PBE+D3(BJ) predicts that Ga2LiNaCs4Cl12 (space group #160) (remark: doubtful: it includes the strain energy of another functional's geometry) has an energy relative to the composition-weighted average of Cs2LiGaCl6 and Cs2NaGaCl6 in their R-3m forms of 0.383 meV per atom. DFT-PBE gives the FeCo(11-20) surface (space group #166) (8.7 Å thick) a magnetization M of 2.1 μ_B/atom. DFT-r2SCAN predicts that Se substituting for S in pyrite-type RuS2 (space group Pa-3) (1 in 16) has an a-axis length of 5.654 Å, a mean dopant-site bond length (CN = 4) of 2.379 Å and a relative change in volume per atom of 1.242 %. DFT (LDA) gives the (11-20) surface of delafossite PdCoO2 (space group R-3m) (4.2 Å film) a surface energy γ of 2.1 J/m^2. SevenNet-l3i5 (machine-learned potential) gives Hf3TiC4 (space group R-3m) a bulk modulus K of 243 GPa. DFT-PBEsol predicts that the (11-20) surface of Si2CGe (space group R3m) (6.7 Å film) (remark: doubtful: the cells may differ in a second way, such as a distortion that only some of them made, so their differences needn't come from the stated change) has a N(EF) of 0.321 states/eV per atom. DFT-PBEsol predicts that a bromine substitutional on selenium (Br_{Se}) (site 5 of 5) in TeSe5 (space group #1) (4% Br doping) has a computed ε(lowest unoccupied) − ε(highest occupied) of 0.000 eV. HSE06@PBE gives Si2CN4 (space group #41) a computed Eg (direct) of 5.791 eV. PBE+SOC predicts that a (110)-oriented slab of RhMg (thickness: approx. 11 Å) has an electron work function of 4.2 eV. SevenNet-0+D3(BJ) (machine-learned potential) predicts that a freestanding sheet of Sn3PbO4 (space group #38) (1 monolayer) (remark: doubtful: it relaxed to a cell whose proportions differ from the given one's by over 8%) has a formation enthalpy of -1.3 eV per atom. mBJ predicts that YLuO3 (space group R3c) (remark: doubtful) has a harmonic average of the effective mass of holes over crystal directions of 2.463 m_e. DFT-PBEsol predicts that NiPt2Co (space group #65) has a formation enthalpy of -0.1 eV per atom. DFT-r2SCAN gives the Cd3SeTe2(010) surface (space group #44) (20.2 Å thick) a surface energy γ of 0.3 J/m^2. DFT-r2SCAN gives the (001) surface of orthorhombic PtSi (space group Pnma) (11.8 Å film) a DOS within ~0.2 eV of EF of 0.258 states/eV per atom. DFT-PBEsol gives the AlVLi2O4(100) surface (space group #59) (6.0 Å thick) a magnetization M of 0.2 μ_B/atom. DFT-PBEsol gives the Sn2Mg2As3(11-20) surface (space group #160) (4.1 Å thick) (remark: doubtful: it includes the strain energy of another functional's geometry) a surface energy γ of 0.5 J/m^2.